Calculated properties

| Crystal | Symmetry | Method | Remark | Mixing enthalpy with respect to I-42d BeSiP2 and I-42d BeSiAs2 [meV/atom] |
|---|---|---|---|---|
| Be2Si2AsP3 | No. 5 | Hartree-Fock | doubtful: it includes the strain energy of another functional's geometry | 5.307 |